Crystal  Case  Functional  Remark  Result
pristine α-quartz SiO2(0001) reconstructed to close the surface with siloxane bridges  reaction ZrCl4 → ZrCl3* + Cl* (dissociative adsorption), in-plane supercell area of 1.44 nm²  RPBE//r2SCAN+rVV10  r2SCAN+rVV10 missed its lab check on barriers; may be largely strain  activation energy from the adsorbed state 4.55 eV; ΔE‡ relative to separated reactants 4.80 eV; overall activation energy (maximum energy increase from any state to any later state) 4.85 eV
surface of amorphous HfO2, initially bare, where 0.8 O per nm² are each replaced by 2 Cl  recoil ejection of Hf from the surface, kick along the outward normal to the Hf atom, which has 5 Hf-O and 1 Hf-Cl bonds to the surface and lies 1.50 Å below the highest atom, 1.19 nm² cell at 0 K, one trajectory after a recoil of 18.69 eV, the departing fragment being the kicked atoms with any ligands that hung on them, less any that have broken away  r2SCAN molecular dynamics  a learned potential made the glass  upward displacement of the departing fragment at t = 13.25 fs 0.58 Å; upward displacement of the departing fragment at t = 24.26 fs 1.03 Å; upward displacement of the departing fragment at t = 38.77 fs 1.56 Å; upward displacement of the departing fragment at t = 52.04 fs 2.01 Å; upward displacement of the departing fragment at t = 68.91 fs 2.54 Å; upward displacement of the departing fragment at t = 86.86 fs 3.01 Å